Computed values

NiSi (Pnma), randomly placed Sn atoms on Si sites, 12.0 per 100 lattice sites, or 24% of the Si sites
functional: DFT-PBEsol
typical d<sub>NN</sub>(Sn–Sn): 3.18 Å
typical nearest-neighbor distance from Sn to Si: 2.86 Å
typical nearest-neighbor distance from Sn to Ni: 2.46 Å
typical d<sub>NN</sub>(Si–Si): 2.71 Å
typical nearest-neighbor distance from Si to Ni: 2.28 Å
typical d<sub>NN</sub>(Ni–Ni): 2.60 Å